| Compound | Symmetry | Functional | Result |
|---|---|---|---|
| K3CeTb2S6 | C2/m | r2SCAN+rVV10 | average electron effective mass 0.72 m_e |
| Ti3VAl2 | P-3m1 | r²SCAN | 11 component of the elastic stiffness tensor in Voigt notation 228 GPa; 12 component of the elastic stiffness tensor in Voigt notation 84.0 GPa; 13 component of the elastic stiffness tensor in Voigt notation 38.3 GPa; 33 component of the elastic stiffness tensor in Voigt notation 254 GPa; 44 component of the elastic stiffness tensor in Voigt notation 62.0 GPa; 14 component of the elastic stiffness tensor in Voigt notation 11.4 GPa |
| Nb4Mo3Rh | Pmmm, no. 47 | r²SCAN | interband contribution to ε_2 at 3 eV 21; interband contribution to ε_2 at 5 eV 19 |
| K2TlInCl4 | P2/m | r2SCAN+rVV10 | hull distance 53 meV/atom; cohesive energy (E_coh) 3.17 eV per atom; ρ 3.59 g cm⁻³; ΔH_f (incl. SOC) -1.639 eV per atom |
| Ca4AgAu3 | Pmm2, no. 25 | r²SCAN | CIELAB lightness 77; CIELAB a* 6; CIELAB yellow-blue coordinate b* 1; C* 6 |
| MgPt2Zn | Cmmm | r²SCAN | unscreened intraband plasma energy 7.24 eV; minimum unscreened plasma energy over polarizations 6.56 eV; ħω of the lowest plasmon 16.53 eV; localized surface plasmon resonance quality factor −ε_1/ε_2 at 633 nm 0.47; solar energy absorption of an opaque layer 34 %; luminous transmittance T_lum for a 10 nm thin film 29 % |
| C20H11ClN2O2 | P-1 | r2SCAN+rVV10 | m_e* (DOS) 4.0 m_e; effective density of states for electrons at T = 300 K 2e+20 per cm³; energy difference between the first and second conduction bands 0.00 eV; valence-band hole effective mass 4.6 m_e; hole density-of-states effective mass 4.4 m_e; hole effective density of states (Nv) at 300 K 2.3e+20 per cm³ |
| NiPS3 | R-3, no. 148 | r2SCAN+rVV10 | 15 component of the elastic stiffness tensor in Voigt notation -3.0 GPa |
| SbAsSe3 | Pnma, no. 62 | r2SCAN+rVV10 | hole density-of-states effective mass 2.1 m_e; hole effective density of states (Nv) at 300 K 7.7e+19 per cm³; energy offset between the first and second valence bands 0.00 eV |
| Tl3UPu3Te8 | R-3m | r2SCAN+rVV10 | average Bader volume of Tl 32.8 Å^3; average Bader volume of U 23.2 Å^3; average Bader volume of Pu 23.4 Å^3; average Bader volume of Te 45.0 Å^3 |
| Ni2IrPd | P4/mmm, no. 123 | r²SCAN | unscreened intraband plasma energy 4.06 eV; minimum unscreened plasma energy over polarizations 2.03 eV; ħω of the lowest plasmon 23.23 eV; localized surface plasmon resonance quality factor −ε_1/ε_2 at 633 nm 0.87; solar energy absorption of an opaque layer 22 %; luminous transmittance T_lum for a 10 nm thin film 15 % |
| Sr4BiAsO | I4mm, no. 107 | r2SCAN + spin-orbit coupling | energy separation of the spin-split valence bands 0.00 meV; spin splitting of the conduction band 0.00 meV |